DFT results

Task: estimate the DFT-r2SCAN result for CuCl2 (P21/c).
Answer: ρ 3.73 g/cm^3, signed distance to the hull of all other phases (positive above) 80 meV/atom and cohesion energy 2.84 eV atom⁻¹
Experiment gives CuCl2 (C2/m) a cohesive energy of 2.85 eV per atom (heats of formation). Experiment gives CuCl2 (tolbachite, C2/m) a density of 3.4 g/cm³.

Task: estimate the r2SCAN+rVV10 result for InSeI (R3m).
Answer: ρ 5.20 g/cm^3, signed distance to the hull of all other phases (positive above) 28 meV/atom and cohesion energy 2.90 eV atom⁻¹
Experiment gives InSeI (tetragonal, I41/a) a density of 4.69 g/cm³ (experimental density, not X-ray).

Q: What does r2SCAN+rVV10 give for AgHg₂GaSe₄ (I4̄2m)?
A: The ρ is 6.96 g/cm^3, the signed distance to the hull of all other phases (positive above) is 14 meV/atom and the cohesion energy is 2.68 eV atom⁻¹.

Q: What does DFT-r2SCAN give for BaEuSi₂O₆ (P2₁)?
A: The ρ is 4.84 g/cm^3, the signed distance to the hull of all other phases (positive above) is 35 meV/atom and the cohesion energy is 6.25 eV atom⁻¹.

Task: estimate the DFT-r2SCAN result for Os₂Be₂Si (I4/mmm).
Answer: ρ 12.41 g/cm^3, signed distance to the hull of all other phases (positive above) 336 meV/atom, cohesion energy 5.78 eV atom⁻¹ and total DOS at the Fermi energy 0.86 per eV per atom

Task: estimate the DFT-r2SCAN result for Ir₃HgB₂ (P6/mmm).
Answer: ρ 16.74 g/cm^3, cohesion energy 5.71 eV atom⁻¹ and total DOS at the Fermi energy 0.23 per eV per atom

Task: estimate the r2SCAN+rVV10 result for (PHF₂)(HPOF₂) (P1̄).
Answer: ρ 2.11 g/cm^3, signed distance to the hull of all other phases (positive above) 118 meV/atom and cohesion energy 3.82 eV atom⁻¹

Q: What does DFT-r2SCAN give for K₃AuSn₄ (Pmmn)?
A: The ρ is 4.49 g/cm^3, the signed distance to the hull of all other phases (positive above) is -42 meV/atom and the cohesion energy is 2.74 eV atom⁻¹.

Q: What does DFT-r2SCAN give for PaAl₃ (Pm3̄m)?
A: The ρ is 6.57 g/cm^3, the signed distance to the hull of all other phases (positive above) is 30 meV/atom, the cohesion energy is 4.54 eV atom⁻¹ and the total DOS at the Fermi energy is 1.18 per eV per atom.

Task: estimate the optB86b-vdW result for Sb₄Se₃SI₄ (Pm).
Answer: ρ 5.60 g/cm^3 and signed distance to the hull of all other phases (positive above) 1 meV/atom

Q: What does r2SCAN+rVV10 give for Sr(OH)₂·2H₂O (Cm)?
A: The ρ is 2.66 g/cm^3, the signed distance to the hull of all other phases (positive above) is 40 meV/atom and the cohesion energy is 3.96 eV atom⁻¹.

Task: estimate the DFT-r2SCAN result for gamma-AgI.
Answer: ρ 5.48 g/cm^3, signed distance to the hull of all other phases (positive above) -81 meV/atom and cohesion energy 2.37 eV atom⁻¹
In experiments on AgI (F-43m), the density is 5.67 g/cm³ (miersite, calculated from X-ray cell). In experiments on AgI (phase not stated), the cohesive energy is 108.3 kcal/mol (experimental atomization energy per formula unit).

Task: estimate the DFT-r2SCAN result for Lu₃O₄I (Cmcm).
Answer: ρ 9.59 g/cm^3, signed distance to the hull of all other phases (positive above) 147 meV/atom and cohesion energy 6.56 eV atom⁻¹

Q: What does r2SCAN+D4 give for Pt₅C₂O₂Cl₁₀ (P1̄)?
A: The ρ is 5.39 g/cm^3 and the signed distance to the hull of all other phases (positive above) is 52 meV/atom.

Task: estimate the DFT-r2SCAN result for LiIrSiO4 (P4122).
Answer: ρ 6.99 g/cm^3, signed distance to the hull of all other phases (positive above) 143 meV/atom and cohesion energy 5.52 eV atom⁻¹

Task: estimate the DFT-r2SCAN result for Rb₂PO₃F (Pnma).
Answer: ρ 3.52 g/cm^3, signed distance to the hull of all other phases (positive above) -32 meV/atom and cohesion energy 4.64 eV atom⁻¹

Task: estimate the r2SCAN+D4 result for C3PO3N3 (R3m).
Answer: ρ 1.67 g/cm^3 and signed distance to the hull of all other phases (positive above) 386 meV/atom

Task: estimate the r2SCAN+rVV10 result for ilmenite NaBiO₃ (R3̄).
Answer: ρ 6.62 g/cm^3, signed distance to the hull of all other phases (positive above) -10 meV/atom and cohesion energy 3.75 eV atom⁻¹
As measured, it has a density of 6.5 g/cm³ (given as relative density).

Q: What does DFT-PBEsol give for Ca₂YF₇ (P1̄)?
A: The ρ is 4.03 g/cm^3.

Q: What does r2SCAN+U give for La₂BeNiO₆ (Fm3̄m)?
A: The ρ is 7.04 g/cm^3 and the signed distance to the hull of all other phases (positive above) is 134 meV/atom.

Task: estimate the DFT-r2SCAN result for SrTi2Sb2O (P4/mmm).
Answer: ρ 5.53 g/cm^3, signed distance to the hull of all other phases (positive above) -9 meV/atom, cohesion energy 4.71 eV atom⁻¹ and total DOS at the Fermi energy 0.10 per eV per atom

Q: What does DFT-PBE give for Pd₅Sn₃ (C2/c)?
A: The ρ is 10.14 g/cm^3, the signed distance to the hull of all other phases (positive above) is -4 meV/atom, the cohesion energy is 4.04 eV atom⁻¹ and the total DOS at the Fermi energy is 0.46 per eV per atom.

Q: What does DFT-r2SCAN give for Sr3GdMn2O8 (Amm2)?
A: The ρ is 6.08 g/cm^3, the signed distance to the hull of all other phases (positive above) is 7 meV/atom, the cohesion energy is 5.65 eV atom⁻¹ and the total DOS at the Fermi energy is 0.06 per eV per atom.

Task: estimate the DFT-PBE result for VCrH (P4/nmm).
Answer: ρ 6.26 g/cm^3, signed distance to the hull of all other phases (positive above) 57 meV/atom, cohesion energy 4.00 eV atom⁻¹ and total DOS at the Fermi energy 0.51 per eV per atom

Q: What does DFT-r2SCAN give for Cs₂P₄O₁₁ (C2)?
A: The ρ is 3.00 g/cm^3, the signed distance to the hull of all other phases (positive above) is -8 meV/atom and the cohesion energy is 5.04 eV atom⁻¹.

Q: What does DFT-PBE give for NaBeN (P6₃/mmc)?
A: The ρ is 2.50 g/cm^3, the signed distance to the hull of all other phases (positive above) is 77 meV/atom and the cohesion energy is 3.88 eV atom⁻¹.

Task: estimate the DFT-PBE result for Li2ZnSi (P63/mmc).
Answer: ρ 2.83 g/cm^3, signed distance to the hull of all other phases (positive above) -47 meV/atom, cohesion energy 2.51 eV atom⁻¹ and total DOS at the Fermi energy 0.10 per eV per atom

Task: estimate the DFT-r2SCAN result for thortveitite-type Mg₂As₂O₇ (C2/m).
Answer: ρ 3.97 g/cm^3, signed distance to the hull of all other phases (positive above) -3 meV/atom and cohesion energy 4.69 eV atom⁻¹
In the lab, Mg2As2O7 (C2/m) shows a density of 3.982 g/cm³ (thortveitite type, directly measured density).

Task: estimate the DFT-PBE result for Cs₄CdSb₂ (P6₃/mmc).
Answer: ρ 3.60 g/cm^3, signed distance to the hull of all other phases (positive above) 41 meV/atom and cohesion energy 1.70 eV atom⁻¹

Q: What does r2SCAN+rVV10 give for LiFe(AsO4)(OH) (P-1)?
A: The ρ is 3.94 g/cm^3, the signed distance to the hull of all other phases (positive above) is -6 meV/atom and the cohesion energy is 4.56 eV atom⁻¹.

Task: estimate the DFT-PBE result for ThCr2Si2-type BaCu₂S₂.
Answer: ρ 5.64 g/cm^3, signed distance to the hull of all other phases (positive above) 19 meV/atom and cohesion energy 3.95 eV atom⁻¹

Task: estimate the r2SCAN+rVV10 result for Ba2Mn3As3F (P4/nmm).
Answer: ρ 5.66 g/cm^3, signed distance to the hull of all other phases (positive above) -15 meV/atom and cohesion energy 4.32 eV atom⁻¹